Computed values

CsSnS3 (space group P-1), start: r²SCAN
functional: G0W0@r²SCAN
smallest direct quasiparticle gap from G0W0 on top of r2SCAN: 3.41 eV
lowest direct bandgap relative to the fundamental bandgap (one-shot GW from r2SCAN): 0.17 eV
measured: band gap 2.44 eV (triclinic)

Rb2Pd3PtO6 (space group R-3m)
functional: G0W0@r²SCAN
smallest direct quasiparticle gap from G0W0 on top of r2SCAN: 2.85 eV
lowest direct bandgap relative to the fundamental bandgap (one-shot GW from r2SCAN): 0.25 eV